Calculated properties

compound; symmetry; case; method; remark; result
glassy InGaZnO4; -; "O atom (bonded to 1 In, 1 Ga and 1 Zn; 3.72 Å from the defect) at interstitial H (charge -1; as a hydroxyl; nearest metals Ga at 2.4 Å, In at 2.6 Å, Ga at 2.7 Å, Zn at 2.8 Å and In at 3.3 Å)"; r2SCAN meta-GGA; "not checked against measurements; a learned potential made the glass; it may ionize in a larger cell; metals trap two of the electrons, and in HSE06 such forms are almost never as stable as charge +1; without the cell's charged background, about 0.2 eV higher per unit of positive charge; with the core hole its sign may differ"; "initial-state ΔBE(O 1s) vs. the O mean in the defect-free film -0.40 eV; initial-state O 1s core-level binding energy shift relative to the same atom in the defect-free structure 0.14 eV"
a free-standing (110) film of 8 cation layers cut from monoclinic (P21/c) Hf0.5Zr0.5O2; -; Hf and Zr in alternate planes, at +3% biaxial strain, bare; r2SCAN+rVV10; not checked against measurements; "specific surface energy (mean of both faces, relative to the equally strained crystal) 1.7 J/m2; excess energy over the strain-free bulk monoclinic polymorph (P21/c) 601.1 meV per cation; E_bulk(parent crystal, same strain) − E_bulk(monoclinic P21/c, unstrained) 65.8 meV per cation; magnitude of the vacuum-level offset between the two faces 0.01 eV"
atomic O adsorbed on amorphous SiO2 with 4.1 OH per nm²; -; coverage 0.69 per nm²; r2SCAN+rVV10; "distant slab atoms move, so it may depend on the cell's size; one small patch, and a learned potential made the glass; the surface is metastable, as it has a lower form; a bond of the surface opens"; "net QTAIM charge of the adsorbate -0.84 e; adsorbate-induced shift of the vacuum level -0.06 eV; absolute value of the Hirshfeld magnetic moment on the adsorbate 0.00 μB"
dissociative ionization of gaseous ZrCl4(AsH3) into ZrCl3(AsH3) + Cl⁺ + 2 e⁻ by electron impact; -; -; PBE0-D3(BJ)//ωB97X-D3(BJ); not checked against measurements; thermochemical threshold at 0 K 17.66 eV
the gas-phase reaction Sn(vinyl)4 → SnH(vinyl)3 + C2H2; -; -; PBE0-D3(BJ); -; "magnitude of the imaginary vibrational frequency at the first-order saddle point 442 cm-1; C-H distance of the breaking bond at the TS 1.291 angstrom; Sn-C distance of the breaking bond at the TS 3.172 angstrom; d(Sn-H) of the forming bond in the transition state 1.903 angstrom"
single N-for-O substitution in an amorphous oxide with cation composition In:Ga:Zn = 2:2:1; -; in place of an O atom that had two Ga neighbors at 1.85 and 1.86 Å and one In neighbor at 2.25 Å; HSE06 hybrid DFT; "a learned potential made the glass; not checked against measurements, and a related check on crystals missed; the RPA puts such levels lower in energy; one site in one model"; (1-/1+) CTL below the CBM 0.86 eV
reaction CHC* + O* → C2* + OH* on the Ru(0001) surface; -; -; rev-vdW-DF2; not checked against measurements; energy of reaction with all species adsorbed separately 1.21 eV
bilayer of a-SiO2 on top of a-InGaZnO4; -; "O atom (bonded to 1 Si at 1.64 Å and 2 In at 2.15 to 2.23 Å; 3.2 Å from the defect's centre; 0.1 Å into the amorphous InGaZnO4 from the interface) at an O vacancy with added N (charge +3; spin moment 2 μB; 0.2 Å into the amorphous InGaZnO4 from the interface) in a stack"; PBEsol ΔSCF on HSE06 geometries; "atoms' shifts narrowly missed their lab check; one small model of the interface; includes a wider rearrangement of the stack; atoms move off their sites"; "initial-state O 1s CLS vs. the mean line of the defect-free a-InGaZnO4 interior 0.88 eV; ΔBE(O 1s), final-state component, w.r.t. avg. BE inside defect-free a-InGaZnO4 0.52 eV"
Sc–As pair (neutral atoms, isolated); -; state: lowest found, energy reference: free atoms; scalar-relativistic Hartree-Fock; not checked against measurements; "interaction energy at a separation of 0.25 Å 7601.1 eV; interaction energy at a separation of 0.3 Å 4938.3 eV; interaction energy at a separation of 0.35 Å 3397.5 eV; interaction energy at a separation of 0.4 Å 2439.7 eV; interaction energy at a separation of 0.45 Å 1729.0 eV; interaction energy at a separation of 0.5 Å 1235.0 eV"
OsSi; Pm-3m; random vacancies on the Si sublattice, 6.1 defects per 100 lattice sites, i.e. 12% of the Si sublattice; DFT (PBEsol); -; "shortest Si–Si distance 2.78 angstrom; smallest separation between any silicon atom and its nearest osmium neighbour 2.39 angstrom; shortest Os–Os distance 2.36 angstrom"
Pt(111) + 5.6 Cl nm⁻² (terrace); -; etch step *PtCl3 + *Cl → PtCl4(g) (the Pt is an adatom, and takes Cl from the terrace), surface area of 1.07 nm² per cell; transition-state theory on RPBE//r2SCAN+rVV10; "not checked against measurements; a higher saddle may lie on the way; its electronic state is in doubt; the products lie above the transition state"; "lg(k/s⁻¹) for passage over the barrier at 25 °C 1.5; lg(k/s⁻¹) for passage over the barrier at 250 °C 6.3; lg(k/s⁻¹) for passage over the barrier at 600 °C 8.8"
dissociative electron ionisation of an isolated CH2FCN molecule into CH2CN⁺, atomic fluorine and 2 outgoing electrons; -; parent molecule: fluoroacetonitrile; r2SCAN-D4//ωB97X-D3(BJ); -; thermochemical threshold at 0 K 14.39 eV
gaseous Ru(MeCp)2; -; -; PBE0-D3(BJ); -; "molecular dipole moment 0.55 D; HOMO energy level -5.87 eV; calculated HOMO–LUMO gap 5.69 eV; zero-point energy (ZPE) 591.0 kJ/mol; standard molar entropy at 298 K 443 J/(mol K); harmonic frequency of the mode with the highest IR intensity 3042 cm-1"
α-Al2O3; R-3c; Sb on Al's site, charge -1, spin 1/2, about C3 symmetry, nucleus: O with 4 Al at 1.88 to 2.00 Å, 2.93 Å from the atom with the most spin, mean of 3 alike; r2SCAN on HSE06 geometries; -; "eQV_zz/h at the ¹⁷O nucleus 2.24 MHz; site spin magnetisation (Voronoi-cell integration) 0.052 electrons"
molecular N2 trapped interstitially in an amorphous In/Ga/Zn oxide, In:Ga:Zn = 4:1:1; -; vs. gas-phase N2, Fermi level set to the CB edge, site by a void, relaxed structure for q = 0: N2 molecule, r(N–In) = 2.43 Å at one end, no N–metal bond at the other; DD-PBE0; "a learned potential made the glass; not checked against measurements; without dispersion; one site in one model"; energy of formation for charge state 0 1.44 eV
S-site Br in free-standing 1T-HfS2 single layer; -; -; r2SCAN+rVV10; -; favored charge state with the Fermi energy at the gap centre 1 e
CHCCHCCH on Al-terminated RuAl(100); -; -; rev-vdW-DF2; -; "net atoms-in-molecules (AIM) charge of the adsorbate -3.79 e; work function change upon adsorption at one adsorbate per 1.07 nm² 0.29 eV; maximum harmonic vibrational wavenumber of the adsorbate 2984 cm-1"
clean (110)-oriented RuO2 surface; -; inhibitor layer of aniline (bound by aniline → C6H6N* + H*), 1.18 nm² periodic slab, molecular surface concentration 0.9 nm⁻²; r2SCAN+rVV10; another form of the layer is likelier; "fraction of surface area covered by the molecules' vdW spheres 0.33; diameter of the largest opening between the molecules 6.6 angstrom; average height of each molecule's highest atom above the surface 3.5 angstrom"
reaction of [AsO2(OH)2]⁻ with C4H6O6 in water to give [As(C4H3O6)(OH)3]⁻ and H2O; -; ligand, in any protonation state: L-tartrate; ωB97M-V/C-PCM//B3LYP-D4 with no outer waters; not checked against measurements, and ωB97M-V/SMD's mean absolute error on binding constants is 8.1 log units; log K_eq at 25 °C 8.8
4H-SiC; P63mc; Zr on Si's site, on the 2a site with 4 C neighbours at a mean 1.88 Å; DD-RSH-CAM; -; "nearest-neighbour distance d_NN of Zr (neighbour: C), charge 0 2.10 angstrom; Δr(Zr) from the lattice site, q = 0 0.07 angstrom"
native oxide of Co metal (wurtzite CoO(0001) model, 5.7 bridging OH groups per nm²); -; reaction O-H* + MoO2Cl2 → O-MoO2Cl* + HCl, A = 1.40 nm² per cell; rev-vdW-DF2//r2SCAN+rVV10; "not checked against measurements; this method nearly closes the oxide's gap"; net reaction energy with reactants and products at infinite separation and the surface annealed -1.30 eV
short-circuited Al/o-Hf0.5Zr0.5O2/Al heterostructure (polar Pca2_1 phase, all layers (111)-oriented); -; 6-cation-layer film, cation-ordered, fcc Al electrodes strained to the film's lattice, monodomain, sharp interfaces, polarization referenced to the cubic fluorite phase; TASK on r2SCAN+rVV10 geometries; the same calculation in HSE06 missed its lab check; "Schottky barrier for electrons Φ_Bn (P away from the contact) 1.26 eV; Φ_n (P pointing toward the interface) 1.37 eV; Φ_p (P pointing away from the interface) 4.06 eV; E_F − E_V at the interface that the polarisation points towards 3.95 eV"
Ge(111) with a single hydrogen atom chemisorbed on each first-layer germanium atom; -; etch step (*Ge)3GeH + HF(g) + HF(g) → (*Ge)3GeF + HF(g) + H2(g) (HF replacing H, with a second HF as the proton's relay), simulation cell of 1.25 nm²; transition-state theory on r2SCAN+rVV10; this method missed its lab check on barriers; "log10 of the elementary-step rate constant in s⁻¹ from the adsorbed state at T = 25 °C -6.5; log10 of the elementary-step rate constant in s⁻¹ from the adsorbed state at T = 250 °C 1.3; log10 of the elementary-step rate constant in s⁻¹ from the adsorbed state at T = 600 °C 5.3"
a-InGaZnO (In:Ga:Zn = 4:2:3); -; "Ga atom (bonded to 4 O; 3.20 Å from the defect) at interstitial H (charge -1; as H on metal; nearest metals Zn at 1.7 Å, In at 2.0 Å, Zn at 2.4 Å, Ga at 3.2 Å and In at 3.2 Å)"; r2SCAN meta-GGA; "not checked against measurements; a learned potential made the glass; usually not the lowest form at this charge; without the cell's charged background, about 0.2 eV higher per unit of positive charge; with the core hole its sign may differ"; "initial-state ΔBE(Ga 1s) vs. the Ga mean in the defect-free film 0.07 eV; initial-state Ga 1s core-level binding energy shift relative to the same atom in the defect-free structure -0.03 eV"